First-principles data

compound; system; method; remark; thermochemical threshold energy at 0 K [eV]
gas-phase dissociative ionization e⁻ + InEtCl2 → InCl2⁺ + C2H5 + 2 e⁻; -; B2GP-PLYP-D3(BJ)//ωB97X-D3(BJ); not checked against measurements; 10.59
the gas-phase dissociative electron attachment e⁻ + GaH(OH2) → Ga(OH2) + H⁻; -; B2GP-PLYP-D3(BJ)//ωB97X-D3(BJ); not checked against measurements; 2.27
gas-phase dissociative ionization e⁻ + ZnEt(SH) → ZnEt⁺ + SH + 2 e⁻; -; PBE0-D3(BJ)//ωB97X-D3(BJ); not checked against measurements; 10.58
gas-phase electron-impact dissociative ionization e + RhBr3 → RhBr2⁺ + Br + 2e; -; r²SCAN-D4//ωB97X-D3(BJ); "not checked against measurements; a ground state's spin is unsure"; 11.35
dissociative electron capture by gaseous AlHBr to give AlBr⁻ and atomic hydrogen; -; PBE0-D3(BJ)//ωB97X-D3(BJ); not checked against measurements; 1.16
gas-phase dissociative electron attachment e⁻ + Mo(C4H6) → Mo⁻ + 1,3-C4H6; ligand: butadiene; PBE0-D3(BJ)//ωB97X-D3(BJ); "not checked against measurements; a ground state's spin is unsure"; 0.83
the gas-phase ion-pair formation e⁻ + Mg(SMe)2 → Mg(SMe)⁺ + SMe⁻ + e⁻; -; B2GP-PLYP-D3(BJ)//ωB97X-D3(BJ); not checked against measurements; 8.45
gas-phase dissociative electron attachment e⁻ + GaEtCl2 → GaEtCl + Cl⁻; -; r²SCAN-D4//ωB97X-D3(BJ); not checked against measurements; 0.75